Calculations on dinickel silicide (space group Pnma, No. 62) (Si excess of 0.2 at.%) with PBEsol + transition-state theory with r2SCAN vibrations (remark: the same calculation in r2SCAN missed its lab check on diffusion in compounds; a lower path may exist) yield a Arrhenius activation energy at 300 °C of the net-transport (not tracer) diffusivity of Ni (along b) of 1.16 eV, a log10 of the net-transport (not tracer) diffusivity of Ni in cm²/s at 100 °C (along b) of -19.4, a log10 of the net-transport (not tracer) diffusivity of Ni in cm²/s at 300 °C (along b) of -13.8 and a log10 of the net-transport (not tracer) diffusivity of Ni in cm²/s at 400 °C (along b) of -12.3. Calculations on GaN(0001) with 75% of the surface Ga atoms terminated by NH2 and 25% by NH3 (simulation cell with a 1.05 nm² cross-section parallel to the surface) with HSE06//r2SCAN+rVV10 (remark: the polar slab has an unscreened field) yield a highest occupied level of the slab's upper half (relative to vacuum) of -5.84 eV and a lowest unoccupied level of the slab's upper half (relative to vacuum) of -1.61 eV. Calculations on the reaction [C7H17NO2Si]H* + Hf(NMe2)4 → [C7H17NO2Si]Hf(NMe2)3* + HNMe2 (Hf(NMe2)4 = tetrakis(dimethylamido)hafnium) at a full inhibitor layer of (3-aminopropyl)triethoxysilane (bound by APTES + H* → SiC7H18NO2* + C2H6O; 1.4 per nm²) on a-SiO2 (4.1 OH/nm²) (lateral cell area 1.45 nm², under 10 Pa of gas) with transition-state theory on ωB97M-V//r2SCAN+rVV10 (remark: not checked against measurements; a higher saddle may lie on the way; one patch of a glass that a learned potential made; the slab has a lower form; with estimated vibrations) yield a log10 of the net rate per site in s⁻¹, ignoring competing reactions (150 °C) of 0.4, a log10 of the net rate per site in s⁻¹, ignoring competing reactions (250 °C) of -0.2 and a log10 of the net rate per site in s⁻¹, ignoring competing reactions (350 °C) of -0.6. With B2GP-PLYP-D3(BJ)//ωB97X-D3(BJ), we obtain for the gas-phase dissociative ionization e⁻ + Ru(CO)4(PMe3) → Ru(CO)3(PMe3)⁺ + CO + 2 e⁻ (remark: not checked against measurements) a thermochemical threshold energy at 0 K of 8.50 eV. Calculations on the reaction Mo(C6H6)2* → Mo(cyclo[CCHCHCHCHCH])(C6H6)* + H* on Mo(110) precovered with 11.4 O per nm² (1.75 nm² of surface per periodic cell) with harmonic transition-state theory on optB88-vdW//rev-vdW-DF2 (remark: the same calculation in rev-vdW-DF2 missed its lab check on clean surfaces' barriers; includes a transfer of charge that depends on the cell, and is probably overstated; the layer has a lower arrangement that the search missed; the barrier may be too high, as the path starts above the reactants' lowest state; the layer rearranges into a higher form than its reference, and a lower one may exist) yield a log10 of the forward rate constant in s⁻¹ (200 °C) of -0.5, a log10 of the forward rate constant in s⁻¹ (300 °C) of 1.8 and a log10 of the forward rate constant in s⁻¹ (400 °C) of 3.4. With scalar-relativistic ωB97M-V, we obtain for an isolated neutral K–Kr atom pair (lowest state found, E(AB) − E(A) − E(B)) (remark: not checked against measurements) an interaction energy (2 Å apart) of 5.740 eV, an interaction energy (2.2 Å apart) of 2.962 eV, an interaction energy (2.4 Å apart) of 1.514 eV, an interaction energy (2.6 Å apart) of 0.776 eV, an interaction energy (2.8 Å apart) of 0.406 eV and an interaction energy (3 Å apart) of 0.223 eV. With PBEsol on HSE06 geometries, we obtain for an oxygen divacancy (V_O–V_O) in hexagonal germanium dioxide (charge +1, spin 1/2, about C1 symmetry, nucleus: Ge with 4 O at 1.70 to 1.92 Å, part of the defect, 4.74 Å from the atom with the most spin) (remark: this charge is never the stable one) a quadrupole coupling eQVzz/h of ⁷³Ge of -57.9 MHz and a net spin on the atom (in its Voronoi cell) of 0.001 electrons. Calculations on the reaction HfCpCl3 → C5H4Cl3Hf* + H* (by C-H scission; HfCpCl3 = trichloro(cyclopentadienyl)hafnium) on clean tungsten (110) surface (cell footprint 1.13 nm²) with rev-vdW-DF2//r2SCAN+rVV10 (remark: r2SCAN+rVV10 missed its lab check on barriers; a lower path may exist; the adsorbed molecule has a nearly broken bond) yield an activation barrier (from the adsorbed state) of 0.41 eV. Calculations on near-surface outward diffusion of atomic O in the Al-terminated RuAl(100) slab (O coverage 1.4 nm⁻², lowest-energy subsurface site (depth ≤ 2.15 Å) → lowest-energy adsorption site) with rev-vdW-DF2 + harmonic transition-state theory (remark: not checked against measurements) yield a log10 of the rate constant in s⁻¹ (200 °C) of 9.8, a log10 of the rate constant in s⁻¹ (300 °C) of 10.3 and a log10 of the rate constant in s⁻¹ (400 °C) of 10.8. With r2SCAN-D4/SMD//B3LYP-D4 with no outer waters, we obtain for the aqueous conversion of [Ti(PO4)(OH)3(H2O)]²⁻ (distorted octahedral, singlet, ligand bound by 2 phosphoryl O) to [Ti(PO4)(OH)3]²⁻ (trigonal bipyramidal, singlet, ligand bound by 2 phosphoryl O) (balanced by liquid water; ligand, in any protonation state: phosphate) (remark: not checked against measurements) a standard Gibbs energy change at 25 °C of 2.0 kJ/mol. With rev-vdW-DF2//r2SCAN+rVV10, we obtain for the reaction Ge2H6(g) → GeH3* + GeH3* (dissociative adsorption; the two halves go to facing atoms of two dimer rows) at whichever two nearby dimer atoms give the lowest path (bare Si and bare Si) on clean Si(001)-(2×1) under −3.0% biaxial strain (cell cross-section 2.22 nm² parallel to the surface) (remark: not checked against measurements; a state with two lone dangling bonds may have a lower, spin-polarized form) a reaction energy (from the separated reactants to the product) of -1.61 eV. With CCSD(T)//ωB97X-D3(BJ), we obtain for the gas-phase ion-pair formation e⁻ + Me2S2 → CH3SS⁻ + CH3⁺ + e⁻ (parent molecule: dimethyl disulfide) (remark: not checked against measurements) a thermochemical threshold energy at 0 K of 10.53 eV. With PBE0-D3(BJ)//ωB97X-D3(BJ), we obtain for the gas-phase dissociative ionization e⁻ + InMeF → InF + CH3⁺ + 2 e⁻ (remark: not checked against measurements) a thermochemical threshold energy at 0 K of 10.53 eV. With B3LYP-D4/C-PCM, we obtain for the transition state in the aqueous cleavage of the In-N bond of [In(OH)3-NH2]⁻ (a cluster model of InN in an alkali) by OH⁻ (3 further explicit waters, etchant at 1 mol/L, hydrolysis; at this point: In-N breaks) (remark: continuum solvation is poor at so high a charge) a In-N distance (bond to the leaving group) of 3.251 Å and a magnitude of the imaginary frequency of 95 cm-1. With LAK + Boltzmann transport with a constant mean free path, we obtain for CaPd2Al3 (space group P6/mmm) (r2SCAN structure) (remark: not checked against measurements) a transverse orbital magnetoresistance Δρ/ρ (averaged over three axes, with field times mean free path at 100 T nm) of 8.2 %, a transverse orbital magnetoresistance Δρ/ρ (averaged over three axes, with field times mean free path at 1000 T nm) of 130 %, a longitudinal orbital magnetoresistance Δρ/ρ (averaged over three axes, with field times mean free path at 100 T nm) of 3.4 % and a longitudinal orbital magnetoresistance Δρ/ρ (averaged over three axes, with field times mean free path at 1000 T nm) of 37 %. Calculations on the gas-phase reaction Rh(Me-amd)(CO)2 + NH3 → Rh(NH2)(CO)2 + HMe-amd (Me-amd: N,N'-dimethylacetamidinato) with transition-state theory on PBE0-D3(BJ) (remark: not checked against measurements; the saddle lies below the separated products; the reactants first form a complex; the barrier from the reactants' complex may be much higher) yield a log10 of the rate per molecule in s⁻¹ under 100 Pa of the co-reactant (200 °C) of -5.4, a log10 of the rate per molecule in s⁻¹ under 100 Pa of the co-reactant (300 °C) of -2.9 and a log10 of the rate per molecule in s⁻¹ under 100 Pa of the co-reactant (400 °C) of -1.1.